Within CCSD(T)//ωB97X-D3(BJ), the gas-phase electron-impact dissociative ionization e + SiHBrI → SiHBr⁺ + I + 2e (remark: not checked against measurements) is found to have a thermochemical reaction threshold ΔE(0 K) of 10.84 eV.

Within HSE06 ΔSCF on r²SCAN+rVV10 geometries, a Br atom (in Br3Hf; bonded to Hf, and to Si of the surface) of reacted HfBr4 (split into Br3Hf (on O and Si) and Br (on Si)) on dried amorphous SiO2, with strained, exposed Si and 1.4 free OH per nm² (coverage 0.69 per nm²) (remark: not checked against measurements; one small patch, and a learned potential made the glass; the surface is metastable, as it has a lower form; other products may be lower) is found to have an E_B(Br 3d5/2) − E_B(Br 3d5/2, Br bonded to Hf in HfBr₄ gas) of -0.28 eV.

Within r²SCAN+rVV10, the removal of one surface atom as MgF2(g) on fluorinated MgO(111) (13.1 bridging F/nm²) after O → 2 F exchange at 4.4 sites per nm² (0.92 nm² surface cell) (remark: not checked against measurements; a rebuilt layer, which a real surface needn't reach; an upper bound) is found to have an energy cost of removal at the easiest site found, with any ligands abstracted from the surface of 4.76 eV.

Within r²SCAN, wurtzite Ga₀.₇₅Sc₀.₂₅N with 50% Al on the cation sublattice (no applied stress, one SQS realization with cell contents Al₂₄Sc₁₂Ga₁₂N₄₈) (remark: not checked against measurements) is found to have an electromechanical coupling coefficient k_t² of 11.6 %.

Within PBEsol (partly with r²SCAN force constants) + T-matrix and Boltzmann transport, Y at a substitutional site in germanium (q = -1, Y relaxed off-site, no electron–phonon scattering) (remark: the same calculation in r2SCAN missed its lab check on dopants that give free carriers; rough, as it's largely extrapolated to long waves; from a small supercell, whose images affect the defect strongly; the host's gap nearly or wholly closes in this functional; rough, as an atom is too loosely held to be harmonic; rough, as it relaxed to another structure than r2SCAN's; that move may be an artifact of one k-point; rough, as its distortion may be an artifact of one k-point) is found to have a κ_L at 300 K with 1 × 10²¹ defects/cm³ of 5.08 W/m·K.

Within DFT-LDA, a bilayer of α-In2Se3-type Ga2Se3 (fourfold side down) in AbBcA AbBcA stacking (stacking notation starts at the bottom, capitals mark anions) (remark: not checked against measurements; rough, as the gap is nearly or fully closed) is found to have an energy relative to AbBcA BcCaB stacking of 73.84 meV per unit cell, an interlayer distance between facing atomic planes of 3.812 Å and an electrostatic potential of the top vacuum region relative to the bottom one of -2137.0 mV.

Within harmonic transition-state theory on RPBE//rev-vdW-DF2, HCl* → Cl* + H* on Mo(110) (remark: probably too high; no saddle, as the path falls straight to the products) is found to have a log10(k_1/s⁻¹), forward step, T = 200 °C of 12.9, a log10(k_1/s⁻¹), forward step, T = 300 °C of 13.0, a log10(k_1/s⁻¹), forward step, T = 400 °C of 13.1, a log10 of the backward rate constant in site⁻¹ s⁻¹ at 300 °C and unit coverages of -5.2 and a log10 of the reactive uptake coefficient per gas-surface collision at T = 300 °C of -1.8.

an isolated pair of neutral Ir and Hg atoms (lowest electronic state found, classical scattering by the repulsive part of the potential, by centre-of-mass energy) was studied in scalar-relativistic ωB97M-V (remark: not checked against measurements), where its MTCS at 100 eV equals 5.88 Å², its MTCS at 300 eV equals 3.89 Å², its MTCS at 1000 eV equals 2.31 Å² and its MTCS at 3000 eV equals 1.35 Å².

Within r²SCAN, polar orthorhombic (space group No. 29) HfO₂ with Si on 6.25% of cation sites, the dopants arranged to fill adjacent cation planes normal to c in turn (fully relaxed Hf₃₀Si₂O₆₄ supercell, single-domain, x_1 along the long axis and x_3 along P, with P referenced to fluorite) (remark: not checked against measurements) is found to have an effective thin-film piezoelectric constant d33,f, clamped in plane, along c of -3.58 pm/V.

Within HSE06 on r²SCAN+rVV10 geometries, (Zn, Zr)-codoped w-GaN with Zn on 8.33% and Zr on 8.33% of cation sites ((0001)-oriented film at 0% biaxial strain, single Ga₄₀Zn₄Zr₄N₄₈ special quasirandom structure) (remark: this method missed its lab check) is found to have a theoretical E_gap (counting any defect levels) of 2.9 eV.

Within transition-state theory on optB88-vdW//r²SCAN+rVV10, the reaction N-H* + Si(nPr)(OMe)3 → N-Si(nPr)(OMe)2* + MeOH (Si(nPr)(OMe)3 = trimethoxy(propyl)silane) on AlN(0001) with 0.75 ML NH₂ + 0.25 ML NH₃ on the surface Al atoms (1.00 nm² supercell, gas pressure 10 Pa) (remark: r2SCAN+rVV10 missed its lab check on sticking probabilities; a higher saddle may lie on the way; the polar slab has an unscreened field) is found to have a log10 of the net rate per site in s⁻¹ at 150 °C, ignoring competing reactions of -13.8, a log10 of the net rate per site in s⁻¹ at 250 °C, ignoring competing reactions of -12.0, a log10 of the net rate per site in s⁻¹ at 350 °C, ignoring competing reactions of -10.8 and a log10 of the net rate per site in s⁻¹ at 450 °C, ignoring competing reactions of -10.0.

PhNH2 on bare Ni(111) (non-dissociative adsorption, θ = 1.20 nm⁻²) was studied in r²SCAN+rVV10, where its substrate deformation energy E_def,sub equals 0.26 eV, its adsorbate distortion energy equals 1.01 eV, its ΔE_int of the deformed adsorbate and slab equals -3.50 eV and its E_ads,nl (nonlocal dispersion part of the adsorption energy) equals -0.80 eV.

An In atom (with a share of the trapped electrons; neighbours O at 2.07, 2.14 and 2.23 Å; nearest metal Zn at 2.59 Å; 2.91 Å from the defect) at interstitial H (charge -1; as a hydroxyl; nearest metals Zn at 2.4 Å, Zn at 2.7 Å, In at 2.7 Å, In at 2.7 Å and In at 2.8 Å) in amorphous oxide with a metal composition of In:Ga:Zn = 1:3:6 was studied in HSE06 on r²SCAN geometries (remark: such values missed their lab check, which had only other elements; a learned potential made the glass; metals trap two of the electrons, and in HSE06 such forms are almost never as stable as charge +1; includes a lasting rearrangement of the glass), where its ¹¹⁵In NQCC (C_Q) equals 318 MHz and its asymmetry parameter of the nuclear quadrupole interaction equals 0.77.

Ge:Bi (Fd-3m, [Bi] = 3.4×10²⁰ cm⁻³, 0.781% of Ge sites) (periodic dopants in charge state q = 0, undoped lattice parameters from r2SCAN, w/o SOC, CB edge taken as E_c(L)) was studied in LAK on r²SCAN geometries (remark: not checked against measurements), where its dopant scattering strength for electrons 0.02 eV from the band edge at scattering vector 0.96 Å⁻¹, as rms matrix element times cell volume equals 57 eV Å³.

An O atom (neighbours Ga at 1.87 Å (which has 4 O), Ga at 2.05 Å (5 O), In at 2.10 Å (5 O)) in amorphous In-Ga-O with In:Ga = 3:1 (quenched sample no. 2, free of defects, convolved with a 1 eV broadening function, energies calibrated on the observed peak of ZnO) was studied in LAK with a full core hole on r²SCAN geometries (remark: such values missed their lab check; a learned potential made the glass), where its oxygen K-edge XAS onset (0.25 Mb cross-section threshold) equals 532.15 eV, its center of gravity of the O K-edge absorption from 528 to 548 eV equals 538.37 eV, its E_peak (O K-edge XAS, peak 1 of 3) equals 534.6 eV, its position of the 2nd of 3 oxygen K-edge absorption peaks equals 538.9 eV and its O K-edge XANES peak position (peak 3 of 3) equals 542.9 eV.

A Ga atom (bonded to 4 O at 1.80 to 1.94 Å) in amorphous InGaZnO4 (cooled at 3 K/ps) (defect-free, quenched sample 2) was studied in HSE06 on r²SCAN geometries (remark: such values missed their lab check; a learned potential made the glass), where its quadrupole interaction constant C_Q of the ⁷¹Ga nucleus equals 19.5 MHz.

Within ωB97M-V/SMD//B3LYP-D4 with no outer waters, the aqueous [Hf(C₂H₄NO₂)(OH)₅]²⁻ ion (pentagonal bipyramidal, singlet, ligand bound by 1 amine N and 1 carboxyl O; ligand, in any protonation state: glycinate) is found to have a Wiberg bond index between Hf and the carboxyl O of the ligand of 0.33, a Hf–N(amine) Wiberg bond index of 0.30, a min. Hf–O(hydroxo) Wiberg bond order (WBO) of 0.61 and a maximum hafnium–hydroxide bond order (Wiberg) of 0.64.

Within r²SCAN+rVV10, polar orthorhombic (Pca21) Hf0.5Zr0.5O2 with La on 12.5% of the cation sites and Ta on 12.5% of the cation sites (stress-free, one quasi-random Hf12Zr12La4Ta4O64 cell, uniform polarization reversal with the polar and spacer layers swapping roles) (remark: the polar phase is strongly distorted; the band's highest image may be no saddle) is found to have a transition-state volume per cation of 35.47 Å³ and a theoretical E_gap (at the transition state) of 4.2 eV.

Within B2GP-PLYP-D3(BJ)//ωB97X-D3(BJ), gaseous PhNO2 (name: nitrobenzene) (remark: not checked against measurements) is found to have a vertical electron affinity of 0.44 eV and a vertical electron detachment energy of the anion of 1.08 eV.

Ni(cyclo[C(CHCH3)CHCHCHCH]) adsorbed on Si-terminated NiSi2(111) was studied in rev-vdW-DF2 (remark: a bond is so stretched that an adsorbate may be little more than its pieces), where its shortest interfacial Ni–Si bond, adsorbate Ni to surface Si equals 2.23 Å, its minimum Ni(ads)-Ni(surf) bond distance equals 2.59 Å, its shortest interfacial C–Si bond, adsorbate C to surface Si equals 2.00 Å and its longest C-C bond length in the adsorbate equals 1.53 Å.

Within transition-state theory on HSE06-D3(BJ)//r²SCAN+rVV10, (cyclopentadienyl)tris(dimethylamido)hafnium adsorbed on a full inhibitor layer of benzotriazole (bound by benzotriazole + NH2* → C6H4N3* + NH3; 3.4 per nm²) on amorphous Si₃N₄, surface groups: 4.3 NH₂/nm² + 4.3 NH/nm² (1.16 nm² supercell) (remark: not checked against measurements; one patch of a glass that a learned potential made; the slab has a lower form; with estimated vibrations) is found to have an activation energy for molecular desorption from the Arrhenius equation at 250 °C of 0.70 eV, a decadic logarithm of the molecular desorption rate constant in s⁻¹ at 150 °C of 10.7 and a decadic logarithm of the molecular desorption rate constant in s⁻¹ at 250 °C of 12.3.

Within transition-state theory on CCSD(T)//PBE0-D3(BJ), the gas-phase reaction SnMe3(O2CH) → SnHMe3 + CO2 (remark: not checked against measurements) is found to have a decadic logarithm of k∞ in s⁻¹ at a temperature of 200 °C of -6.1, a decadic logarithm of k∞ in s⁻¹ at a temperature of 300 °C of -2.7 and a decadic logarithm of k∞ in s⁻¹ at a temperature of 400 °C of -0.3.

Within ωB97M(2)//PBE0-D3(BJ), the gas-phase reaction [Cu(iPr-amd)]2 → 2 Cu(iPr-amd) (iPr-amd: N,N'-diisopropylacetamidinato) (remark: not checked against measurements; the functionals disagree widely) is found to have a dissociation enthalpy at 298 K of 442.2 kJ/mol.

Within ωB97M-V/SMD//B3LYP-D4, ethylenediamine-assisted hydrolysis of the Si–O bond in Si(OSiH₃)F₂-OSiH₃ (SiO₂ cluster model) in aqueous solution (extra explicit waters: 3, etchant: 1 M, mechanism: associative) (remark: this method missed its lab check) is found to have a free energy of activation ΔG_act (25 °C, max. rise from reactants or any prior minimum) of 51.3 kJ/mol and a log10 of the Eyring rate constant per bond (s⁻¹) at 25 °C and 1 M etchant of 3.8.

the reaction [SbCl₂(OH)₂]⁻ + H₂O ⇌ [SbCl₂(OH)₃]²⁻ + H⁺ in aqueous solution was studied in r²SCAN-D4/SMD//B3LYP-D4 with no outer waters and a literature proton hydration energy (remark: the same calculation in ωB97M-V/SMD missed its lab check; the method's mean absolute error on like measurements is 4.0 log units), where its pK_a at 25 °C equals 12.2.

Within HSE, (Sc, W)-codoped t-HfO₂ (P42/nmc) with dopants on 6.25% and 3.12% of cation sites, respectively (no applied stress, one SQS realization with cell contents Hf₂₉Sc₂WO₆₄) (remark: not checked against measurements; the tetragonal cell is distorted, and is tetragonal only on average) is found to have a theoretical E_gap (counting any defect levels) of 4.5 eV.

Within r²SCAN, interstitial O in amorphous Ga2O3 (charge -2, as an oxide ion, with O bonded to Ga at 1.84 Å, Ga at 1.89 Å, Ga at 2.05 Å) (remark: a learned potential made the glass) is found to have a highest harmonic LVM wavenumber of the defect in a rigid host of 669 cm^-1 and a Bader effective charge of that O of -1.31 e.

One H2 molecule in TiO₂ in non-crystalline form (lowest-energy interstitial site of one cell, centre 2.57 Å from the nearest pristine host atom, shortest contact with the host H···O 2.33 Å) was studied in PBE0-D3(BJ) on r²SCAN+rVV10 geometries (remark: not checked against measurements; a learned potential made the glass), where its gas insertion energy E_ins (w.r.t. the free gas, negative for binding) equals -0.06 eV.

Within r²SCAN+rVV10, a freestanding (001)-oriented Hf₀.₅Zr₀.₅O₂ thin film 6 cation layers thick, cut from the ferroelectric orthorhombic Pca2_1 phase (polar axis c, Hf and Zr in alternate planes, at +1.5% biaxial strain, with 1 × (OH⁻ added on the positive face and H⁺ added on the negative face) per 27 Å² cell) (remark: not checked against measurements; sensitive to the arrangement of H) is found to have a vacuum level of the positively polarized surface relative to the negatively polarized surface of 0.34 eV.

Within LAK ΔSCF on r²SCAN geometries, an O atom (of a hydroxyl; neighbours Ga at 1.89 Å (which has 5 O), Zn at 1.93 Å (4 O); H at 0.995 Å; 0.99 Å from the defect) at interstitial H (charge +1; as a hydroxyl; nearest metals Ga at 2.3 Å, Zn at 2.4 Å, Ga at 2.8 Å, In at 3.1 Å and Zn at 3.2 Å) in amorphous oxide with a metal composition of In:Ga:Zn = 4:2:3 (remark: a learned potential made the glass; without the cell's charged background, about 0.2 eV higher per unit of positive charge) is found to have an O 1s chemical shift in binding energy, referenced to the average of all O sites in the defect-free film of 1.59 eV.

The band of the Si-H stretch of SiH bonded to three Si (one mode per cell) at the reacting site after the step SiH3CH3(g) → SiH2CH3* + H* (at the two atoms of one dimer (bare Si and bare Si)) on clean Si(001)-2×1 (2.4 nm² cell) was studied in GGA-PBEsol (remark: not checked against measurements; the product may have lower forms; rough, from few k-points), where its IR band intensity per simulation cell (sum over both field directions parallel to the surface) equals 9.7 km/mol.

gas-phase SnH₂Br fragmenting into SnH₂ and atomic bromine was studied in ωB97M-V//ωB97X-D3(BJ) (remark: not checked against measurements), where its bond dissociation energy D_0 equals 2.25 eV.